AMSET without the carriers' screening of phonons (r²SCAN's bands fitted to HSE06's, without spin-orbit coupling) gives Ba3BiN [P6_3/mmc, no. 194] (temperature: 600, bands: hse06, carriers: holes, doping: 19) a p-type carrier mobility at 600 K computed with AMSET of 15 cm²/(V s), a hole mobility μh at 600 K along the second-highest-mobility axis (AMSET) of 14 cm²/(V s), a fraction of hole scattering due to polar phonons in the pure crystal at 600 K of 98 %, an inverse hole lifetime due to polar phonons in the impurity-free crystal at 600 K of 238.6 per ps, a hole mobility at p = 10¹⁹ cm⁻³ and 600 K (AMSET) of 14 cm²/(V s) and a σ (p = 10¹⁹ cm⁻³, 600 K, AMSET) of 23 S/cm.
AMSET without the carriers' screening of phonons (r²SCAN's bands fitted to HSE06's, with spin-orbit coupling) gives Ag2InGaO4 [P-3m1, no. 164] a p-type carrier mobility at 600 K computed with AMSET of 3 cm²/(V s), a peak thermoelectric power factor (PF) for holes calculated with AMSET at 600 K of 16.9 μW/(cm K²), a S (AMSET, p = 10¹⁹ cm⁻³, T = 600 K) of 603 μV/K, a dimensionless figure of merit at 600 K, optimized over hole concentration, for an assumed phonon thermal conductivity of 0.74, a hole mobility μh at 600 K along the second-highest-mobility axis (AMSET) of 4 cm²/(V s) and an inverse hole lifetime due to polar phonons in the impurity-free crystal at 600 K of 239.5 per ps.
AMSET without the carriers' screening of phonons (r²SCAN's bands fitted to HSE06's, with spin-orbit coupling) gives Ga2AlTe3 [C2/m, no. 12] a p-type carrier mobility at 600 K computed with AMSET of 18 cm²/(V s), a peak thermoelectric power factor (PF) for holes calculated with AMSET at 600 K of 11.9 μW/(cm K²), a S (AMSET, p = 10¹⁹ cm⁻³, T = 600 K) of 431 μV/K, a dimensionless figure of merit at 600 K, optimized over hole concentration, for an assumed phonon thermal conductivity of 0.54, a hole mobility μh at 600 K along the second-highest-mobility axis (AMSET) of 14 cm²/(V s) and an inverse hole lifetime due to polar phonons in the impurity-free crystal at 600 K of 101.8 per ps.
AMSET without the carriers' screening of phonons (r²SCAN's bands fitted to HSE06's, with spin-orbit coupling) gives Cu2HgSiS4 [I-42m] (temperature: 600, bands: hse06, carriers: holes, doping: 19) a p-type carrier mobility at 600 K computed with AMSET of 8 cm²/(V s), a hole mobility μh at 600 K along the second-highest-mobility axis (AMSET) of 8 cm²/(V s), a fraction of hole scattering due to polar phonons in the pure crystal at 600 K of 95 %, an inverse hole lifetime due to polar phonons in the impurity-free crystal at 600 K of 203.4 per ps, a hole mobility at p = 10¹⁹ cm⁻³ and 600 K (AMSET) of 7 cm²/(V s) and a σ (p = 10¹⁹ cm⁻³, 600 K, AMSET) of 11 S/cm.